Simulation summary

harmonic transition-state theory on rev-vdW-DF2 predicts that HCOOH* → HCO* + OH* on CH$_{3}$/Ru(0001) (CH$_{3}$ precoverage = 5.9 nm⁻²) (slab area 1.02 × 10⁻¹⁴ cm² per cell) (remark: this method missed its lab check on clean surfaces' barriers; an adsorbed state may be short-lived) has a log10 of the reverse reaction rate per site in s⁻¹ at unit coverages and 300 °C of 6.2.
harmonic transition-state theory on optB88-vdW//rev-vdW-DF2 gives the reaction NiCl2* + SiH3* → NiCl* + SiH3Cl* on Ni/Si-terminated NiSi(010) (axes b < a < c) (remark: the same calculation in rev-vdW-DF2 missed its lab check on barriers) a log10 of the reverse reaction rate per site in s⁻¹ at unit coverages and 300 °C of 8.7.
harmonic transition-state theory on r²SCAN+rVV10//rev-vdW-DF2 predicts that HCOOH* dissociation to COOH* and H* on the Rh(111) surface at a Cp precoverage of 1.9 nm⁻² (slab area 1.57 × 10⁻¹⁴ cm² per cell) (remark: the same calculation in rev-vdW-DF2 missed its lab check on clean surfaces' barriers; the slab's lower magnetic state isn't used) has a log10 of the reverse reaction rate per site in s⁻¹ at unit coverages and 300 °C of 1.6.
harmonic transition-state theory on RPBE//rev-vdW-DF2 predicts that NH$_{3}$* + I* → NH$_{2}$* + HI* on the Si-terminated HfSi(210) surface (b < c < a) has a log10 of the reverse reaction rate per site in s⁻¹ at unit coverages and 300 °C of 13.1.
harmonic transition-state theory on r²SCAN+rVV10//rev-vdW-DF2 predicts that the reaction SiH2I2* → SiHI2* + H* on Si-terminated NbSi2(10-12) precovered with 3.9 N(CH3)2 per nm² (1.53 nm² cell) (remark: the same calculation in rev-vdW-DF2 missed its lab check on clean surfaces' barriers; the surface itself rearranges; a bond is so stretched that an adsorbate may be little more than its pieces; the layer rearranges into a higher form than its reference, and a lower one may exist; an adsorbed state may be short-lived; only an estimate, as no saddle converged) has a log10 of the reverse reaction rate per site in s⁻¹ at unit coverages and 300 °C of 3.0.
harmonic transition-state theory on r²SCAN+rVV10//rev-vdW-DF2 gives the reaction TiCpCl3* → TiCpCl2* + Cl* on Si/Ti-terminated Ti5Si3(0001) (remark: the same calculation in rev-vdW-DF2 missed its lab check on barriers; run without spin, with rev-vdW-DF2's change with spin added; the program warned about an electronic state; an adsorbate's ring lies on the surface, and has nearly left its metal; the path may rise further; it probably has a faster way to split; only an estimate, as no saddle converged) a log10 of the reverse reaction rate per site in s⁻¹ at unit coverages and 300 °C of -11.0.
harmonic transition-state theory on RPBE//rev-vdW-DF2 gives the reaction SiH2I2* → SiHI2* + H* on Si-terminated Mo3Si(110) precovered with 8.9 Cl per nm² (1.35 nm² cell) (remark: the surface itself rearranges; the barrier may be too high, as the path starts above the reactants' lowest state; the layer rearranges into a higher form than its reference, and a lower one may exist) a log10 of the reverse reaction rate per site in s⁻¹ at unit coverages and 300 °C of -9.7.
harmonic transition-state theory on RPBE//rev-vdW-DF2 predicts that Mo(HBr)NBr$_{2}$* → MoNBr$_{2}$* + HBr* on the Mo/N-terminated β-Mo$_{2}$N(001) surface (remark: the saddle has no imaginary mode on a rigid slab) has a log10 of the reverse reaction rate per site in s⁻¹ at unit coverages and 300 °C of 10.2.
harmonic transition-state theory on optB88-vdW//rev-vdW-DF2 gives the reaction MoCpN* → Mo(Cp)* + N* on Mo(110) (remark: the same calculation in rev-vdW-DF2 missed its lab check on barriers; an adsorbate's ring lies on the surface, and has nearly left its metal) a log10 of the reverse reaction rate per site in s⁻¹ at unit coverages and 300 °C of 7.8.
harmonic transition-state theory on RPBE//rev-vdW-DF2 predicts that the reaction Ni(iPr-dad)2* → Ni(iPr-dad)* + iPr-dad* on Al-terminated Ni2Al3(10-11) (iPr-dad: 1,4-diisopropyl-1,4-diazabutadiene) (remark: the surface itself rearranges; the path may rise further; only an estimate, as no saddle converged) has a log10 of the reverse reaction rate per site in s⁻¹ at unit coverages and 300 °C of -27.6.
harmonic transition-state theory on optB88-vdW//rev-vdW-DF2 gives the elementary step Al(CH3)Cl2* + * → AlCl2* + CH3* on Co(0001) (remark: the same calculation in rev-vdW-DF2 missed its lab check on barriers; the barrier may be far too high, as the path may not begin at the reactant's lowest pose; no saddle, as the path falls straight to the products) a log10 of the reverse reaction rate per site in s⁻¹ at unit coverages and 300 °C of 10.1 and a log10 of the reaction probability per incident gas molecule at 300 °C of 0.0.
harmonic transition-state theory on RPBE//rev-vdW-DF2 predicts that the reaction Si$_{2}$H$_{6}$* → SiH$_{3}$SiH$_{2}$* + H* on Co/Si-terminated CoSi(100) precovered with 1.9 (EtCp) per nm² (slab area 1.56 × 10⁻¹⁴ cm² per cell) has a log10 of the reverse reaction rate per site in s⁻¹ at unit coverages and 300 °C of 7.5 and a log₁₀ of the reaction probability per gas-surface collision at 300 °C, without blocking by the layer of 0.0.
harmonic transition-state theory on rev-vdW-DF2 predicts that the elementary step SiH$_{3}$Cl* → SiH$_{2}$Cl* + H* on tetragonal MoSi$_{2}$(112) (Si termination) with C$_{6}$H$_{6}$ pre-adsorbed at 1.8 per nm² (slab area 1.65 × 10⁻¹⁴ cm² per cell) (remark: this method missed its lab check on clean surfaces' barriers; an adsorbed state may be short-lived; DFT didn't follow the whole path) has a log10 of the reverse reaction rate per site in s⁻¹ at unit coverages and 300 °C of 4.0.
harmonic transition-state theory on rev-vdW-DF2 predicts that the reaction Cu(dmap)2* + H* → Cu(dmap)* + Hdmap* on Al-terminated θ-CuAl2(001) (Hdmap: 1-dimethylamino-2-propanol, dmap: 1-dimethylamino-2-propoxide) (remark: this method missed its lab check on barriers) has a log10 of the reverse reaction rate per site in s⁻¹ at unit coverages and 300 °C of 5.6.
harmonic transition-state theory on r²SCAN+rVV10//rev-vdW-DF2 gives the reaction NH3* + F* → NH2* + HF* on Ir(211) precovered with 12.8 F per nm² (1.09 nm² cell) (remark: the same calculation in rev-vdW-DF2 missed its lab check on clean surfaces' barriers; the layer rearranges into a higher form than its reference, and a lower one may exist; an adsorbed state may be short-lived) a log10 of the reverse reaction rate per site in s⁻¹ at unit coverages and 300 °C of 3.1.
harmonic transition-state theory on r²SCAN+rVV10//rev-vdW-DF2 predicts that Al(CH$_{3}$)$_{3}$* → Al(CH$_{3}$)$_{2}$* + CH$_{3}$* on the Al/Co-terminated CoAl(110) surface with 14.3 preadsorbed Al atoms/nm² (slab area 0.91 × 10⁻¹⁴ cm² per cell) (remark: the same calculation in rev-vdW-DF2 missed its lab check on clean surfaces' barriers; an adsorbed state may be short-lived; no saddle, as the path falls straight to the products; the slab's lower magnetic state isn't used; DFT didn't follow the whole path) has a log10 of the reverse reaction rate per site in s⁻¹ at unit coverages and 300 °C of 9.9.
harmonic transition-state theory on RPBE//rev-vdW-DF2 predicts that Al–Cp bond cleavage in CpAl(N(CH$_{3}$)$_{2}$)2* yielding Al(N(CH$_{3}$)$_{2}$)2* and surface-bound Cp on the Al/Ru termination of RuAl(110) has a log10 of the reverse reaction rate per site in s⁻¹ at unit coverages and 300 °C of 6.9 and a log10 of the reaction probability per incident gas molecule at 300 °C of -1.2.
harmonic transition-state theory on rev-vdW-DF2 predicts that the reaction MoOCl$_{4}$* + SiCl$_{3}$* → MoOCl$_{3}$* + SiCl$_{4}$* on the Si-terminated Mo$_{5}$Si$_{3}$(110) surface (remark: this method missed its lab check on barriers; a bond is so stretched that an adsorbate may be little more than its pieces; the barrier may be too low, as DFT didn't follow the whole path; a much lower path may exist) has a log10 of the reverse reaction rate per site in s⁻¹ at unit coverages and 300 °C of 4.3.
harmonic transition-state theory on RPBE//rev-vdW-DF2 gives the reaction CO* → C* + O* on Ru/Si-terminated CsCl-type RuSi(110) precovered with 14.4 Si per nm² (slab area 0.97 × 10⁻¹⁴ cm² per cell) (remark: the surface itself rearranges) a log10 of the reverse reaction rate per site in s⁻¹ at unit coverages and 300 °C of -11.6 and a log10 of the reaction probability per incident gas molecule at 300 °C of -13.6.
harmonic transition-state theory on rev-vdW-DF2 predicts that the reaction AlH(CH$_{3}$)$_{2}$* → AlH(CH$_{3}$)* + CH$_{3}$* on the Al/Ir termination of IrAl(110) precovered by F at 9.8 per nm² (slab area 1.02 × 10⁻¹⁴ cm² per cell) (remark: this method missed its lab check on clean surfaces' barriers; the surface itself rearranges; the layer rearranges into a higher form than its reference, and a lower one may exist; an adsorbed state may be short-lived; the layer has a lower arrangement that the search missed; the saddle has no imaginary mode on a rigid slab; the search may have missed a lower arrangement of the layer; may include a further rebuilding of the surface) has a log10 of the reverse reaction rate per site in s⁻¹ at unit coverages and 300 °C of 7.1.
harmonic transition-state theory on r²SCAN+rVV10//rev-vdW-DF2 predicts that the reaction Pt(CH3)3(Cp)* + H* → Pt(CH3)2(Cp)* + CH4* on Pt(111) (remark: the same calculation in rev-vdW-DF2 missed its lab check on barriers; an adsorbate's ring lies on the surface, and has nearly left its metal) has a log10 of the reverse reaction rate per site in s⁻¹ at unit coverages and 300 °C of -20.4.
harmonic transition-state theory on r²SCAN+rVV10//rev-vdW-DF2 predicts that the Al(CH$_{3}$)$_{3}$* → Al(CH$_{3}$)$_{2}$* + CH$_{3}$* step on a mixed Al/Rh-terminated RhAl(110) slab carrying 7.9 co-adsorbed CH$_{3}$ per nm² beforehand (slab area 1.01 × 10⁻¹⁴ cm² per cell) (remark: the same calculation in rev-vdW-DF2 missed its lab check on clean surfaces' barriers; the barrier may be too high, as the path starts above the reactants' lowest state) has a log10 of the reverse reaction rate per site in s⁻¹ at unit coverages and 300 °C of 7.2 and a log₁₀ of the reaction probability per gas-surface collision at 300 °C, without blocking by the layer of -12.0.
harmonic transition-state theory on optB88-vdW//rev-vdW-DF2 predicts that SiCl$_{3}$OH* splitting into SiCl$_{3}$* and OH* on the (112) facet of tetragonal WSi$_{2}$, Si-terminated, with 12.9 O per nm² preadsorbed (slab area 1.24 × 10⁻¹⁴ cm² per cell) (remark: the same calculation in rev-vdW-DF2 missed its lab check on clean surfaces' barriers; the surface itself rearranges; the layer rearranges into a higher form than its reference, and a lower one may exist; may include a further rebuilding of the surface; only an estimate, as no saddle converged) has a log10 of the reverse reaction rate per site in s⁻¹ at unit coverages and 300 °C of -3.9.
harmonic transition-state theory on RPBE//rev-vdW-DF2 gives SiH$_{3}$CH$_{3}$* → SiH$_{2}$CH$_{3}$* + H* over Si-terminated NiSi$_{2}$(111) in the presence of 5.2 CH$_{3}$ per nm² (slab area 1.15 × 10⁻¹⁴ cm² per cell) a log10 of the reverse reaction rate per site in s⁻¹ at unit coverages and 300 °C of 2.2 and a log₁₀ of the reaction probability per gas-surface collision at 300 °C, without blocking by the layer of -16.3.